At the r2SCAN meta-GGA level, α-OSn (P4/nmm) (remark: doubtful: it includes the strain energy of another functional's geometry) shows an energy per atom referenced to the Cmce structure of -146.0 meV/atom.
According to MACE-MPA-0 (machine-learned potential), rutile-type O2Si has an energy per atom referenced to the Cmce structure of 197.8 meV/atom.
At the DFT-LDA level, fluorite-type CoSi2 (Fm-3m) (remark: doubtful: it includes the strain energy of another functional's geometry) shows an energy per atom referenced to the Cmce structure of -31.41 meV/atom.
According to vdW-DF-cx, α-PbO (P4/nmm) (remark: doubtful: the reference from which the result counts may be unsound) has an energy per atom referenced to the Cmce structure of 16.63 meV/atom.
According to DFT (PBE), bcc Ga (Im-3m) (remark: doubtful: it includes the strain energy of another functional's geometry) has an energy per atom referenced to the Cmce structure of 44.06 meV/atom.